DFT results

HfGeTiSiO8 (space group #119)
functional: DFT (PBEsol)
remark: doubtful: the cell and its end members may not have kept one structure
energy relative to the composition-weighted average of HfGeSi2O8 and HfGeTi2O8 in their I-4m2 forms: 72.69 meV/atom